Task: estimate the PBEsol result for a neutral Bi-on-In antisite (site 3 of 3) in AuInBi (space group P3m1) (36-atom cell).
Answer: N(E) within ~0.4 eV of EF 0.389 states/eV per atom

Q: What does optB88-vdW give for BaVNiP2 (space group I-4m2, No. 119)?
A: The N(E) within ~0.4 eV of EF is 0.526 states/eV per atom, the degree of spin polarisation around EF is 31.65 % and the maximum site-projected spin moment is 0.989 μ_B.

Task: estimate the SG4 result for AgNbS3 (space group Cmcm).
Answer: N(E) within ~0.4 eV of EF 0.103 states/eV per atom

Q: What does v2-sregTM give for TiRh4Zn2Al (space group P4/mmm)?
A: The N(E) within ~0.4 eV of EF is 0.253 states/eV per atom.

Task: estimate the HSEsol result for Pt4NiCuAl9 (space group Cm, No. 8).
Answer: N(E) within ~0.4 eV of EF 0.372 states/eV per atom

Q: What does r2SCAN+rVV10 give for Ba3Hf3As5P (space group Cm, No. 8)?
A: The N(E) within ~0.4 eV of EF is 0.153 states/eV per atom and the mixing energy relative to BaHfAs2 and BaHfP2 in the R-3m structure is 1.357 meV atom⁻¹.

Task: estimate the rSCAN result for ScRhGa5 (space group P4/mmm).
Answer: N(E) within ~0.4 eV of EF 0.282 states/eV per atom

Task: estimate the r2SCAN+rVV10 result for a Mo-for-Mn substitution (MoMn) in Mn2CoNi9 (space group P4/mmm, No. 123) (1 out of 8).
Answer: N(E) within ~0.4 eV of EF 0.766 states/eV per atom, degree of spin polarisation around EF -46.76 %, net μ_spin per cell 58.3 μ_B and maximum site-projected spin moment 3.709 μ_B

Q: What does LDA give for OsOCl2 (space group Immm, No. 71) (remark: doubtful)?
A: The N(E) within ~0.4 eV of EF is 0.245 states/eV per atom.

Task: estimate the PBEsol result for CsCl-type CoSi (space group Pm-3m).
Answer: N(E) within ~0.4 eV of EF 0.689 states/eV per atom, degree of spin polarisation around EF -36.45 % and maximum site-projected spin moment 0.502 μ_B

Task: estimate the r2SCAN+SOC result for Sc3Co2Si3 (space group Cmcm, No. 63).
Answer: N(E) within ~0.4 eV of EF 0.611 states/eV per atom

Q: What does MS-B86bl give for SrScPd2Al (space group I-4m2, No. 119)?
A: The N(E) within ~0.4 eV of EF is 0.665 states/eV per atom.

Q: What does vdW-DF-cx give for an O-for-N substitution (ON) (site 2 of 2) in Hf5N4 (space group R-3m, No. 166) (1 out of 16)?
A: The N(E) within ~0.4 eV of EF is 0.417 states/eV per atom.

Q: What does PBEsol give for a Sb-for-Te substitution (SbTe) in Sc2GeTe (space group R-3m, No. 166) (1 out of 7)?
A: The N(E) within ~0.4 eV of EF is 0.307 states/eV per atom.

Task: estimate the r2SCAN result for cubic Laves phase LaRh2 (remark: doubtful: the average over energy may be far from the value at the Fermi level itself, and can even change the other way).
Answer: N(E) within ~0.4 eV of EF 0.668 states/eV per atom

Task: estimate the PBEsol result for ZrVNi (space group Amm2, No. 38).
Answer: N(E) within ~0.4 eV of EF 1.188 states/eV per atom

Task: estimate the HSE06 result for a Sb-for-Cu substitution (SbCu) in Ag2CuSiS4 (space group I-4, No. 82) (1 out of 4).
Answer: N(E) within ~0.4 eV of EF 0.052 states/eV per atom

Task: estimate the r2SCAN result for a Ge-for-Sn substitution (GeSn) in La5AuSn2 (space group Pbam, No. 55) (1 out of 8).
Answer: N(E) within ~0.4 eV of EF 0.883 states/eV per atom

Q: What does HISS give for a P-for-S substitution (PS) in ZrS (space group P4/nmm, No. 129) (1 out of 16)?
A: The N(E) within ~0.4 eV of EF is 0.434 states/eV per atom.

Q: What does OFR2 give for Sc6GeSe2S3 (space group C2/m, No. 12)?
A: The N(E) within ~0.4 eV of EF is 0.464 states/eV per atom.

Task: estimate the PBEsol result for a Ca-for-Sr substitution (CaSr) in SrIrGe2 (space group C2/c, No. 15) (1 out of 8).
Answer: N(E) within ~0.4 eV of EF 0.471 states/eV per atom

Task: estimate the r2SCAN result for Mg4CuIn (space group C2/c, No. 15).
Answer: N(E) within ~0.4 eV of EF 0.353 states/eV per atom

Q: What does rev-vdW-DF2 give for Ni8Sn2Sb (space group Immm, No. 71)?
A: The N(E) within ~0.4 eV of EF is 0.778 states/eV per atom.

Task: estimate the PBEsol result for a neutral Sr vacancy defect (VSr) (16-fold site) in Sr3Pd8Au (space group C2/m, No. 12) (36-atom simulation cell).
Answer: N(E) within ~0.4 eV of EF 0.686 states/eV per atom